Compound  Case  Theory  Remark  Result
freestanding rutile-type TiO2 (P42/mnm) nanosheet with (110) faces and a thickness of 6 cation layers  bare 2×1 supercell of 38 Å² with 2 Gd substituting for Ti and 1 O vacancy, dopants in cation layer 2 from the surface  one-shot HSE06 on r²SCAN+rVV10 orbitals and geometries  not checked against measurements  solution energy (taking up bixbyite Gd2O3 and giving off rutile TiO2) 0.364 eV per Gd
antipolar o-Hf0.5Zr0.5O2 (001) film (Pbca, freestanding, 6 cation layers thick)  hkl in the 10.0 × 5.2 × 5.1 Å setting, alternating-plane Hf/Zr ordering, unpassivated, 2 Gd-substituted Hf sites and 1 O vacancy per 53 Å² cell, dopants in the first cation layer from the surface  r²SCAN+rVV10  not checked against measurements; includes a lasting rearrangement of the host  solution energy E_sol referenced to C-type Gd2O3 and monoclinic HfO2 -0.444 eV per Gd; doping-induced change in the vacuum level difference (dopant-side surface minus opposite surface) -0.18 eV